DFT results

[transition-state theory on HSE06-D3(BJ)//r2SCAN+rVV10] amorphous Si3N4 with 4.3 NH2 and 4.3 NH per nm², tricarbonyl(1,3-cyclohexadiene)ruthenium adsorbed, 1.16 nm² cell (remark: not checked against measurements; one patch of a glass that a learned potential made; the slab has a lower form): Arrhenius activation energy of molecular desorption at 250 °C = 0.79 eV, common logarithm of k_des in s⁻¹ for the molecularly adsorbed species leaving intact at 150 °C = 8.3, common logarithm of k_des in s⁻¹ for the molecularly adsorbed species leaving intact at 250 °C = 10.1, common logarithm of k_des in s⁻¹ for the molecularly adsorbed species leaving intact at 350 °C = 11.3, common logarithm of k_des in s⁻¹ for the molecularly adsorbed species leaving intact at 450 °C = 12.2